Calculated properties

1. indium gallium selenide (InGa₃Se₄) in P3m1: PBE+rVV10L mean electron effective mass 0.08 m_e
2. BaSrHfTiO₆ in Pmm2: GGA-PBE mean electron effective mass 0.70 m_e
3. Al₂SeS in R3m: DFT-LDA mean electron effective mass 0.46 m_e
4. indium aluminum oxide (InAlO₃) in C2/m: GGA-PBEsol mean electron effective mass 0.24 m_e
5. spinel Zr₃N₄: GLLB-SC mean electron effective mass 0.37 m_e
6. lithium tantalum niobium oxide (Li₂TaNbO₆) in R3̄, uniaxial strain ε = +1% along [11̄00]: PW91 (remark: doubtful) mean electron effective mass 0.60 m_e
7. CaB₂PtO₆ in R3̄, (101̄0)-plane biaxial strain: +1%: GGA-PBE (remark: doubtful) mean electron effective mass 2.80 m_e
8. natisite-type Li₂TiSiO₅, ε_biax = +1.5% in the (001) plane, all other strains zero: GGA-PBEsol mean electron effective mass 2.14 m_e
9. potassium platinum carbide (K₂PtC₂) in P3̄m1: r²SCAN mean electron effective mass 0.27 m_e
10. MgAs₂TiS₆ in R3: AM05 (remark: doubtful) mean electron effective mass 1.14 m_e
11. lanthanum lutetium aluminum oxide (La₂LuAlO₆) in C2/m, uniaxial strain ε = +1.6% along [001]: DFT-LDA mean electron effective mass 1.11 m_e
12. YLuO3 in R32: r²SCAN mean electron effective mass 0.45 m_e